Task: estimate the r²SCAN+rVV10 on rescaled r²SCAN geometries result for P trapped at a vacancy of Zr in ZrSi2 in Cmcm (remark: not checked against measurements).
Answer: log10 of the vacancies per host atom needed to trap half of the P (100 °C) -33.9, log10 of the vacancies per host atom needed to trap half of the P (400 °C) -18.9 and log10 of the vacancies per host atom needed to trap half of the P (800 °C) -11.9

Task: estimate the RPBE on rescaled r²SCAN geometries result for the V_Ti–P complex in titanium monosilicide in Pnma (remark: not checked against measurements).
Answer: log10 of the vacancies per host atom needed to trap half of the P (100 °C) -35.9, log10 of the vacancies per host atom needed to trap half of the P (400 °C) -20.1 and log10 of the vacancies per host atom needed to trap half of the P (800 °C) -12.7

Q: What does PBEsol on rescaled r²SCAN geometries give for the V_Mo–P complex in trimolybdenum silicide in Pm3̄n (remark: not checked against measurements)?
A: The log10 of the vacancies per host atom needed to trap half of the P (100 °C) is -88.3, the log10 of the vacancies per host atom needed to trap half of the P (400 °C) is -49.1 and the log10 of the vacancies per host atom needed to trap half of the P (800 °C) is -31.0.